{"formula": "Sc4HfAl2(0001)", "sg": "No. 166", "case": "film thickness 21.8 Å", "xc": "PBEsol", "D(E) averaged from about 0.2 eV below to about 0.2 eV above EF [states/eV per atom]": 1.219}